Simulation summary

With r2SCANh+D4, we obtain for bromine-site sulfur in ordered CdCl<sub>1.5</sub>Br<sub>0.5</sub> in No. 156 (sublattice concentration 1/4) a calculated widest band gap in the vicinity of the Fermi level of 3.125 eV, a calculated highest occupied to lowest unoccupied eigenvalue gap of 0.000 eV, a cell spin magnetic moment of 1 μ_B and a maximum site-projected spin moment of 0.512 μ_B.
With GGA-PBE, we obtain for titanium-site gallium in strontium titanium trioxide in No. 6 (sublattice concentration 1/6) (remark: doubtful: it includes the strain energy of another functional's geometry) a substitutional energy of 5.70 eV.
With GGA-PBEsol, we obtain for a neutral Br vacancy in Cs2AgYBr6 in Fm-3m (30-atom cell) a mean radial displacement of the defect's first coordination shell (positive outward) of -0.870 Å and a largest displacement magnitude among host-lattice atoms of 1.574 Å.
Calculations on the (11-20) surface of PbSnSSe in R3m (4.3 Å film) with GGA-PBE yield a calculated minimum direct energy gap of 1.542 eV.